## SrCaZn<sub>2</sub>As<sub>3</sub> (P-1), neutral point defect Ca<sub>Sr</sub>, 28-atom cell, chemical potentials of the pure elements
HSE results
remark: doubtful: it includes the strain energy of another functional's geometry
formation energy E<sub>f</sub>: 0.18 eV

## (110)-oriented SnSiGe<sub>2</sub> surface (Imm2), 11.8 Å layer with hydrogen surface passivation
TASK results
IP: 4.56 eV

## CaNi2Ga2 (I4/mmm), neutral Ga vacancy, 25-atom cell
r²SCAN results
N(E) within ~0.4 eV of E<sub>F</sub>: 0.580 states/eV per atom

## ScZn<sub>2</sub>Ge (P4/mmm), neutral point defect V<sub>Sc</sub>, 32-atom cell, chemical potentials of the pure elements
SevenNet-0 (machine-learned potential) results
formation energy E<sub>f</sub>: 2.41 eV

## (0001)-oriented PdAu<sub>12</sub>In<sub>6</sub> surface (R-3), film 8.0 angstroms in thickness
HSE results
workfunction: 4.55 eV

## Hf<sub>2</sub>ZrTi<sub>3</sub>Sn<sub>3</sub> (Amm2)
HSE results
remark: doubtful: it includes the strain energy of another functional's geometry
ΔH<sub>mix</sub> relative to ZrTiSn (P-62m) and HfTiSn (P-62m): -0.093 meV/atom

## Mo3As (Pm-3n)
RPA@r2SCAN results
heat of formation: -0.05 eV/atom

## Ba<sub>2</sub>Pd<sub>6</sub>BAs (R-3m), point defect P<sub>B</sub>, sublattice concentration 1/4
TM results
remark: doubtful: it includes the strain energy of another functional's geometry
substitution energy: -1.04 eV

## (001)-oriented LiVSi<sub>2</sub>O<sub>6</sub> pyroxene surface, film 9.9 angstroms in thickness
r2SCAN+D3(BJ) results
net spin moment: 0.20 Bohr magnetons per atom

## Ni<sub>2</sub>Si (dinickel silicide) (P4/nmm), (100)-oriented surface, film 15.3 angstroms in thickness
r²SCAN results
N(E) within ~0.2 eV of E<sub>F</sub>: 0.279 states/eV per atom

## La<sub>3</sub>BiIn<sub>4</sub>O<sub>12</sub> (Pm)
MACE-MPA-0 (machine-learned potential) results
heat of formation: -2.39 eV/atom

## HfMnAu4 (P4/mmm)
BLYP results
N(E) within ~0.2 eV of E<sub>F</sub>: 0.440 states/eV per atom
DOS spin polarization near E<sub>F</sub>: 12.14 %
max. atomic spin moment m<sub>s</sub>: 3.891 μB

## (10-10)-oriented K<sub>2</sub>NaBi surface (P6<sub>3</sub>/mmc), film 4.9 angstroms in thickness
r²SCAN results
IP: 1.82 eV

## (110)-oriented Ti<sub>2</sub>V<sub>2</sub>GaS<sub>8</sub> surface (Imm2), film 4.8 angstroms in thickness
r²SCAN results
calculated band-gap energy: 0.44 eV

## La4CoBiSb (Amm2)
HISS+SOC results
N(E) within ~0.4 eV of E<sub>F</sub>: 0.518 states/eV per atom
ΔH<sub>mix</sub> relative to La<sub>4</sub>CoBi<sub>2</sub> (Cmmm) and La<sub>4</sub>CoSb<sub>2</sub> (Cmmm): 0.736 meV/atom

## (10-11)-oriented δ-Y<sub>4</sub>Zr<sub>3</sub>O<sub>12</sub> surface, film 9.6 angstroms in thickness
r²SCAN results
IP: 5.56 eV

## (110)-oriented Ti<sub>2</sub>Al<sub>3</sub> surface (P4/m), film 17.7 angstroms in thickness
PET-OMat-S (machine-learned potential) results
surface energy: 2.11 J/m2

## (010)-oriented CaNi<sub>2</sub>In<sub>2</sub> surface (C2/m), film 6.0 angstroms in thickness
r2SCAN+rVV10 results
N(E) within ~0.2 eV of E<sub>F</sub>: 0.639 states/eV per atom

## Cu2NiZnTe4 (I-42m), P substituting for Te, 1 in 16
r²SCAN results
substitution energy: 0.67 eV

## TaW3S7Se (Pm), neutral Cu interstitial, 24-atom cell
rVV10 results
N(E) within ~0.4 eV of E<sub>F</sub>: 0.147 states/eV per atom

## PdAu3 (P63/mmc), Co substituting for Pd, 1 in 6
r2SCAN+rVV10 results
remark: doubtful
substitution energy: 0.74 eV

## Rh<sub>3</sub>GeBi<sub>2</sub> (Cm), point defect Pb<sub>Bi</sub>, sublattice concentration 1/12
r²SCAN results
substitution energy: 0.10 eV

## Zr<sub>6</sub>IrTe<sub>2</sub> (P-62m)
r²SCAN results
volume: 21.8 Å^3/atom

## InGa5TeSe5, neutral Se vacancy (site 1 of 5) in a sheet, 36-atom cell
GGA-PBEsol results
remark: doubtful
IP: 5.38 eV

## (311)-oriented L12 Pt<sub>3</sub>In surface (Pm-3m), film 3.6 angstroms in thickness
SG4 results
remark: doubtful: it includes the strain energy of another functional's geometry
surface energy: 1.82 J/m2

## AsP (C2/m), nanosheet, N = 2 layers
r2SCAN+D3(BJ) results
EA: 4.21 eV

## IrNiSe<sub>4</sub> (C2/m), nanosheet, N = 2 layers
r2SCAN+rVV10 results
cleaving energy: 0.68 J/m2

## Ca<sub>2</sub>Ni<sub>2</sub>Zn (Immm), neutral point defect Ca<sub>Zn</sub>, 40-atom cell, chemical potentials of the pure elements
r2SCAN+rVV10 results
formation energy E<sub>f</sub>: 1.60 eV

## MoFeGa (P-62m), vanadium on the molybdenum site, sublattice concentration 1/9
HSE results
N(E) within ~0.4 eV of E<sub>F</sub>: 0.316 states/eV per atom

## ζ′-Au<sub>5</sub>Sn, point defect Ca<sub>Sn</sub>, sublattice concentration 1/4
HSE results
N(E) within ~0.4 eV of E<sub>F</sub>: 0.239 states/eV per atom

## (100)-oriented Sc<sub>2</sub>Se<sub>2</sub>Te surface (Immm), film 7.8 angstroms in thickness
TM results
IP: 4.96 eV

## InBiS, point defect I<sub>S</sub> in a sheet, sublattice concentration 1/12
r²SCAN results
length of lattice vector a: 4.125 Å
unit cell dimension b: 7.980 Å
thickness t measured between outermost atomic centres: 3.813 Å
average distance from the impurity site to the 3 nearest atoms: 3.153 Å
per-atom area change ΔA/A<sub>0</sub>: 1.331 %